DFT results

When YSc4In3N8 in Pm is calculated with ωB97X, the theoretical widest gap near the Fermi level is 6.903 eV and the theoretical gap between filled and empty levels is 6.903 eV.

When neutral silicon on the germanium site (Si_Ge) (site 6 of 8) in ordered Sn₀.₂₅Si₀.₂₅Ge₀.₅ in No. 1 (32-atom supercell, referenced to the pure elements) is calculated with DFT-r2SCAN, the formation energy is 0.1 eV.

When the (100) surface plane of HfIr₂Sc in No. 139 (8.8 Å thick) is calculated with BEEF-vdW (remark: doubtful), the density of states within about 0.2 eV of the Fermi level is 0.616 states/eV per atom.

We ran HSE12 on the (101) surface of IrRh2Al3 in P4/mmm (11.3 Å film) and found that its density of states within about 0.2 eV of the Fermi level is 0.161 states/eV per atom.

When BrCsI₂K₂ in No. 65 is calculated with AM05 (remark: doubtful: it includes the strain energy of another functional's geometry), the energy of mixing from CsK2Br3 and CsK2I3 in the I4/mmm structure is 15.44 meV/atom.

When arsenic substituting for phosphorus (As_P) in P₂SSc₆Te₃ in No. 2 (1/6 substitution) is calculated with SG4, the substitution energy is 0.4 eV.

We ran OFR2 on neutral interstitial aluminum (Alᵢ) in Al₂AuCaPt in No. 129 (simulation box of 30 atoms) and found that its density of states within about 0.4 eV of the Fermi level is 0.435 states/eV per atom.

When CuMg₃Sc₄ in No. 123 is calculated with DFT-HSE06, the density of states within about 0.4 eV of the Fermi level is 0.657 states/eV per atom.

We ran DFT-r2SCAN on a neutral nitrogen vacancy (V_N) (site 2 of 6) in Al₅GaN₆ in No. 38 (simulation box of 48 atoms) and found that its net spin moment of the cell is 1 μB and its largest spin moment on one atom is 0.052 μB.

When a neutral calcium vacancy (V_Ca) in CaGaGeRh₃ in No. 187 (simulation box of 36 atoms) is calculated with DFT-HSE06, the density of states within about 0.4 eV of the Fermi level is 0.378 states/eV per atom.

We ran HSE12 on a neutral carbon vacancy (V_C) (4-fold site) in C₄GeSi₄Sn in No. 8 (simulation box of 30 atoms) and found that its density of states within about 0.4 eV of the Fermi level is 0.089 states/eV per atom.

We ran DFT-r2SCAN on the (001) surface plane of Ru₆Sc₅Zr in No. 71 (13.5 Å thick) and found that its surface energy is 2.0 J/m².

When boron substituting for silicon (B_Si) (next to 2 Ge and 2 Si) in Ge₂Si in No. 5 (1/16 substitution) is calculated with DFT-r2SCAN, the lattice constant a is 8.234 Å, the lattice constant b is 8.199 Å, the lattice constant c is 7.004 Å, the mean distance from the doped site to its 4 nearest neighbours is 2.130 Å and the change in volume per atom is -1.393 %.

We ran MVS on Al₂Sc in No. 65 and found that its density of states within about 0.4 eV of the Fermi level is 0.346 states/eV per atom.

We ran PET-OMat-S (machine-learned potential) on Al₁₂Hf₄ScZr₃ in No. 1 and found that its bulk modulus is 106 GPa.

When SrPd2Al in P63/mmc is calculated with PET-OMAD-S (machine-learned potential) (remark: without LO-TO splitting), the highest zone-center phonon is 297 cm⁻¹.